[r2SCAN+rVV10] tetragonal Ca2AlO4 in I4/mmm, no. 139: incompressibility = 147 GPa
[the study of a defect in HSE06 (with r2SCAN+rVV10's lattice and size correction)] orthorhombic CsNa2AuS2 in Pnnm, no. 58, Y-on-Na substitution: depth of the defect donor level from the conduction band edge (HSE06 hybrid functional) = 1.07 eV, deepest defect energy level above the VBM or below the CBM, whichever is closer (DFT-HSE06) = 1.07 eV
[HSE06] YBiMgSe4 in P2/m: theoretical bandgap energy = 1.7 eV
[the study of doping limits (r2SCAN, against HSE06's band edges)] trigonal Li3InO3 in P-31c, no. 163: n-type doping limit below the CBM = 0.85 eV, EF − EV at the p-type doping limit = 2.16 eV, doping limit (lesser of n-type and p-type) = 0.85 eV
[PET-MAD, on structures that it relaxed and DFT didn't] orthorhombic YNiGa in Pnma, no. 62, (1 0 1) face (remark: on (101), with the saddle 1.04 eV below the gas): CO dissociation barrier starting from the gas-phase molecule, with energies and relaxed structures from a machine-learned interatomic potential = 0.00 eV
[r2SCAN] orthorhombic MnAl2Ge in Cmcm, no. 63: net spin moment = 0.0 Bohr magnetons per atom
[HSEsol] triclinic Ag11CuAl12Se12S12 in P1, no. 1: heat of formation = -0.8 eV per atom
[HSE06] tetragonal CaZnSi2P4 in I-4, no. 82: net spin moment = 0.0 Bohr magnetons per atom